Calculated properties

Formula; Space group; System; Functional; Remark; Result
MgCdSTe; R3m; (11-20) surface, 10.8 Å film; AM05; -; CBM depth below vacuum 3.54 eV
Hf₄Zr₃CN₆; Cm; F substituting for N (site 6 of 6), 1 in 18; BEEF-vdW; -; mean density of states in a window of roughly ±0.4 eV centred on EF 0.313 states/eV per atom
ordered Ga₀.₂₅Al₀.₇₅P₀.₅Sb₀.₅; Cm; (0 1 0) surface, 10.3 Å film; DFT (r2SCAN); -; γ_surf 0.69 J/m^2
PtCu₂Al; P4/mmm; neutral antisite Al on the Pt sublattice, 32-atom cell; DFT (r2SCAN); -; mean density of states in a window of roughly ±0.4 eV centred on EF 0.344 states/eV per atom
MgCdZnSe₃; P3m1; neutral Mg vacancy, 54-atom cell; PBEsol+SOC; doubtful: the moment doesn't fit the electron count, so bands are partly filled on this k-mesh; "total spin moment ms of the cell 1.299 Bohr magnetons; largest atomic spin magnetic moment 0.207 Bohr magnetons; largest absolute orbital contribution to an atom's magnetic moment 0.008 Bohr magnetons"
ordered GaP₀.₅Sb₀.₅; P3m1; (112̄0) surface, 6.1 Å film; hybrid DFT (HSE06); -; CBM depth below vacuum 4.29 eV
ordered Zn₀.₅Cd₀.₅As₂; F222; -; PET-OMAD-S (machine-learned potential); -; mean atomic volume 22.7 Å³/atom
CaP₃ (calcium triphosphide); C2/m; (1 0 0) surface, 7.9 Å film; DFT (LDA); -; work function φ 4.27 eV
Hf₂TiSnS₈; P2/m; -; r²SCAN+D3(BJ); -; formation energy -1.45 eV/atom
Cs₂LiFeCl₆; Fm3̄m; -; HSE12s; not the ground state; largest atomic spin magnetic moment 4.229 Bohr magnetons
Mg₅HfAg₄; P4/mmm; neutral Mg vacancy (site 2 of 3), 40-atom cell, from the pure elements; DFT (r2SCAN); -; defect formation enthalpy ΔHf 1.52 eV
TiPtO4; I41md; F substituting for O (next to 2 Pt and 1 Ti), 1 in 24; SevenNet-0 (machine-learned potential); -; ΔE_sub -0.94 eV
Mg₁₅Co; P6̄m2; Zn substituting for Mg (site 5 of 5), 1 in 45; AM05; doubtful; "mean density of states in a window of roughly ±0.4 eV centred on EF 0.532 states/eV per atom; total spin moment ms of the cell 2.962 Bohr magnetons"
Ca₃Bi₃As₂PSeS₂; P1; -; DFT-PBEsol; -; effective mass of electrons 0.52 m₀
RhAuGa₃; C2/m; -; DFT-PBEsol; -; bulk modulus B0 113 GPa
La₃Zn₂Al; P4/mmm; (1 1 0) surface, 5.2 Å film; HISS+SOC; doubtful: it includes the strain energy of another functional's geometry; γ_surf 0.87 J/m^2
NbV2W3Mo6; Cmmm; (010) surface, 4.7 Å film; DFT (r2SCAN); -; "average nearest-neighbor distance 2.541 angstrom; slab thickness between the outermost nuclei 3.057 angstrom; shortest nearest-neighbor distance 2.475 angstrom"
Cs3KV4N8; P-4m2; -; OFR2; doubtful; reciprocal of the direction-averaged inverse hole effective mass 0.275 m₀
TaFeAs; Pnma; neutral Fe vacancy, 24-atom cell; hybrid DFT (HSE06); -; mean density of states in a window of roughly ±0.4 eV centred on EF 0.341 states/eV per atom
HfGeSiN4; Cm; -; DFT (r2SCAN); -; "unit-cell parameter a 10.05 angstrom; cell length b 5.933 angstrom; c-axis lattice parameter 6.114 angstrom"
HfNbTi₃C₅; I4mm; (1 1 0) surface, 8.8 Å film; hybrid DFT (HSE06); -; mean density of states in a window of roughly ±0.2 eV centred on EF 0.167 states/eV per atom
Ti₃Cu₂Al; P4/mmm; neutral Al vacancy, 24-atom cell; DFT (r2SCAN); -; "average outward displacement of the defect's nearest neighbors -0.007 angstrom; largest host-atom relaxation distance 0.063 angstrom"
Pb₃Zr₂TiO₉; P3m1; neutral antisite Ti on the Pb sublattice (site 2 of 3), 30-atom cell; r²SCAN+rVV10; -; "total spin moment ms of the cell 2 Bohr magnetons; largest atomic spin magnetic moment 1.045 Bohr magnetons"
FeIr₄Zn; -; (110)-oriented slab, about 8 Å thick; BEEF-vdW; not the ground state; calculated bandgap 0.00 eV
Mg₂SeI₂; P3̄m1; freestanding sheet, 3 layers; HISS+SOC; -; CBM depth below vacuum 3.20 eV
HfZr3Pt4Al2Bi2; C2; -; PET-MAD-S 1.6 (machine-learned potential); -; "VRH shear modulus G 47.17 GPa; Young's modulus E in the Hill approximation 126.2 GPa; frequency of the highest optical mode at Γ in the computed cell 308.1 cm^-1; mixing enthalpy with respect to I4̄2d Zr₂Pt₂AlBi and I4̄2d Hf₂Pt₂AlBi 1.547 meV/atom; ν (Hill average) 0.337; longitudinal acoustic velocity (polycrystalline average) 4.175 km/s"
VPO₅ (vanadium oxyphosphate); P4/nmm; freestanding sheet, 2 layers; rVV10; -; ionization energy 7.74 eV
D88 pentatitanium trisilicide; -; -; hybrid DFT (HSE06); -; mean density of states in a window of roughly ±0.4 eV centred on EF 0.411 states/eV per atom
ordered Ta₀.₅Nb₀.₅W₀.₅Mo₀.₅; P4mm; (1 1 0) surface, 6.8 Å film; DFT (r2SCAN); -; γ_surf 3.01 J/m^2
spinel ZnGa2O4; Fd-3m; As substituting for Ga, 1 in 8; GW (G0W0@r²SCAN); -; "calculated largest gap near EF 2.268 eV; calculated energy separation between the highest filled and lowest empty states 2.268 eV"
CaCu₂Ge; P6₃/mmc; (101̄0) surface, 7.1 Å film; DFT (r2SCAN); -; "average nearest-neighbor distance 2.521 angstrom; slab thickness between the outermost nuclei 5.556 angstrom; shortest nearest-neighbor distance 2.346 angstrom"
GdFe₂B₂; I4/mmm; (1 0 1) surface, 6.7 Å film; DFT (r2SCAN); -; net magnetic moment μ 2.03 μ_B/atom